{"formula": "Ca2GeSn3O6", "sg": "Cm", "xc": "DFT (LDA)", "remark": "doubtful: it includes the strain energy of another functional's geometry", "E_f [eV/atom]": -2.0}
{"formula": "beta-Si3N4", "xc": "HSE06@PBE", "calculated largest spacing between adjacent energy levels near the Fermi level [eV]": 5.880, "calculated energy gap between occupied and unoccupied states [eV]": 5.880, "expt.": "Si3N4 (amorphous): band gap = 5.0 eV (stoichiometric)"}
{"formula": "MgZn2S3", "sg": "P3m1", "case": "(11-20) surface, 3.9 Å film", "xc": "DFT-PBEsol", "surface energy per unit area [J/m²]": 0.4}
{"formula": "MgZn4CdO6", "sg": "C2", "xc": "DFT-PBE", "hole effective mass (harmonic mean over directions) [m_e]": 0.421, "mixing enthalpy with respect to C2 MgZn5O6 and C2 MgCd5O6 [meV/atom]": 11.28}
{"formula": "BiInSe3", "sg": "C2/m", "case": "sheet, 1 layer", "xc": "DFT (LDA)", "cleavage energy E_cl [J/m²]": 0.2}
{"formula": "GaIn2ScO6", "sg": "R3, #146", "case": "Sr(Sc) center, 1 out of 4", "xc": "revTPSS", "cell spin magnetic moment [Bohr magnetons]": 1, "maximum local spin moment [Bohr magnetons]": 0.083}
{"formula": "VHfSe4", "sg": "P21/c, #14", "xc": "MACE-MPA-0 (machine-learned potential)", "atomic volume [Å3/atom]": 22}
{"formula": "MoW2N3", "sg": "Amm2, #38", "case": "neutral Mo(W) center (site 2 of 2), calculated in a cell of 30 atoms", "xc": "DFT (r2SCAN)", "density of states within about 0.4 eV of the Fermi energy [states/eV per atom]": 0.528}